Simulation summary

At the harmonic transition-state theory on optB88-vdW//rev-vdW-DF2 level, the reaction IrCp(CO)2* → Ir(CO)2* + (Cp)* on Ir(111) precovered with 1.2 (Cp) per nm² (1.61 nm² cell) (remark: the same calculation in rev-vdW-DF2 missed its lab check on clean surfaces' barriers; an adsorbate's ring lies on the surface, and has nearly left its metal; may be too fast, as any rise to the separated fragments isn't counted) shows a log10 of the forward rate constant in s⁻¹ (200 °C) of 8.4, a log10 of the forward rate constant in s⁻¹ (300 °C) of 9.3 and a log10 of the forward rate constant in s⁻¹ (400 °C) of 10.0.

At the DFT-r2SCAN level, vanadium replacing silicon at the Shockley partial of 90° character in Si (Fd-3m) (Burgers vector 1/6⟨112⟩, line along ⟨110⟩, glide plane (111), core structure: glide set, with the single-period reconstruction, one defect per 15.4 Å of line) (remark: this method missed its lab check; the clean core has a lower form, which was corrected for) shows a binding energy to the dislocation (positive if they attract, Fermi level at mid-gap, charge 0 at the core and -1 in the bulk) of 1.15 eV, a binding energy to the dislocation (positive if they attract, charge 0) of 1.44 eV and a binding energy to the dislocation (positive if they attract, charge -1) of 1.10 eV.

According to ωB97M-V/SMD//B3LYP-D4, Si–N bond hydrolysis of the Si₃N₄ cluster model Si(OH)3–N(SiH3)2 in water, assisted by CH₃COOH (3 further explicit waters, etchant at 1 mol/L, associative path) (remark: this method missed its lab check; ωB97M-V's Si-N barriers are far below those from measured etch rates) has a Gibbs energy barrier at 25 °C (largest rise from the reactants or any minimum reached first) of 76.9 kJ/mol, a log10 of the Eyring rate per bond in s⁻¹ (25 °C, 1 mol/L of etchant) of -0.7 and a log10 of the second-order Eyring rate constant per bond in L mol⁻¹ s⁻¹ (25 °C, dilute limit) of -0.7.

According to r²SCAN+rVV10, a Ga atom (in C2H5Ga; bonded to C, and to 3 Ta of the surface) of reacted GaEt3 (split into C2H5Ga (on Ta), C2H5 (on Ta), C2H4 (on Ta) and H (on Ta)) on bare Ta(110) (coverage 0.81 per nm²) (remark: other products may be lower) has a bond length Ga-C of 1.97 Å, a shortest bond length Ga-Ta (to the surface) of 2.69 Å, a longest bond length Ga-Ta (to the surface) of 2.80 Å and a height above the adsorbate-free surface's top heavy atom of 2.1 Å.

According to rev-vdW-DF2, a single Sn adatom on a free monolayer of MoS2, with one top S in 16 missing (unreacted with the surface) (remark: the same calculation in r2SCAN+rVV10 missed its lab check; the program warned about an electronic state) has a binding energy against the free atom (positive if bound) of 3.35 eV.

At the HSE06 on r²SCAN+rVV10 geometries level, Ga-doped, O-deficient tetragonal ZrO2 (P42/nmc) with Ga on 6.25% of cation sites and compensating vacancies on 1.56% of O sites (clamped to the polar phase's (111) plane at -2% biaxial strain, in its own lowest orientation, one quasi-random Zr30Ga2O63 cell) (remark: the same calculation in r2SCAN+rVV10 missed its lab check) shows an energy relative to the antipolar Pbca film of -34.4 meV per formula unit.

According to r²SCAN+rVV10, SiF4 on bare beta-Ga2O3(010) (coverage 0.73 per nm², intact) (remark: the surface is metastable, as it has a lower form; at best metastable, as a reacted form is lower in r2SCAN+rVV10) has a deformation energy of the surface of 0.90 eV, a deformation energy of the adsorbate of 3.68 eV, an interaction energy of the deformed adsorbate and surface of -6.84 eV, a nonlocal dispersion term of the adsorption energy of -0.34 eV, a zero-point energy change on adsorption of 0.03 eV and a highest harmonic wavenumber of the adsorbate of 858 cm-1.

At the r²SCAN+rVV10//rev-vdW-DF2 level, the splitting of surface-bound HI into hydrogen and iodine adatoms on the (0001) face of ruthenium already carrying 2.0 CH2CHCHCH2 per square nanometer (1.02 nm² cell) (remark: the same calculation in rev-vdW-DF2 missed its lab check on clean surfaces' barriers) shows an activation barrier from the adsorbed reactant of 0.12 eV and a reverse activation barrier from the separately adsorbed products of 2.74 eV.

At the r²SCAN+rVV10 on rev-vdW-DF2 geometries level, an ordered monolayer of the sulfonic acid C18H38O3S (R-SO3H → RSO3* + ½ H2, R = octadecyl) on (111) face of bare silver (remark: not checked against measurements; a small difference, which magnifies errors) shows a reaction energy per added molecule (on going from 3.47 to 3.97 per nm², negative if favourable) of -2.8 eV and a reaction energy per added molecule (on going from 3.97 to 4.63 per nm², negative if favourable) of -3.1 eV.

According to r²SCAN on HSE06 geometries, Pd incorporated on the Ga sublattice in wurtzite GaN (P6_3mc) (charge 0, spin 3/2, about C3v symmetry, nucleus: Ga with 4 N at 1.93 to 1.95 Å, 3.2 Å from the atom with the most spin, mean of 3 alike) has a net spin on the atom (in its Voronoi cell) of 0.004 electrons.

At the ωB97M-V//ωB97X-D3(BJ) level, the gas-phase dissociative ionization e⁻ + Cu(OH)(iPr-amd) → Cu(iPr-amd)⁺ + OH + 2 e⁻ (iPr-amd: N,N'-diisopropylacetamidinato) (remark: not checked against measurements) shows a thermochemical threshold energy at 0 K of 9.85 eV.

According to LAK on r²SCAN geometries, an H atom (of a hydroxyl; nearest O at 0.973 and 2.00 Å; its O has In at 2.26 Å (which has 6 O), In at 2.32 Å (6 O)) at interstitial H (charge +1; as a hydroxyl; nearest metals In at 2.5 Å, Ga at 2.6 Å, In at 2.6 Å, Ga at 2.8 Å and In at 2.8 Å) in a-InGaO (In:Ga = 2:1) (remark: such values missed their lab check, which had only other elements; a learned potential made the glass) has a quadrupole coupling C_Q of ²H of 0.269 MHz and a field-gradient asymmetry η of 0.04.